Computed values

When a surface Si atom (bonded to H and 3 Si; 0.2 Å below the adsorbate-free surface's top heavy atom) beside reacted SiH4 (split into SiH3 (on Si) and H (on Si)) on bare Si(100), with buckled dimers (p(2×2)) (coverage 0.85 per nm²) is calculated with r2SCAN ΔSCF on r2SCAN+rVV10 geometries (remark: its lab check passed, but had no case like this; other products may be lower), the E_B(Si 2p3/2) (adsorbate-free surface E_vac = 0, calibrated to one experimental line) is 104.17 eV, the Si 2p3/2 CLS relative to the substrate component is -0.07 eV, the ΔBE_initial(Si 2p3/2) vs. substrate peak is -0.23 eV and the relaxation contribution to the Si 2p3/2 chemical shift with respect to the substrate peak is 0.16 eV.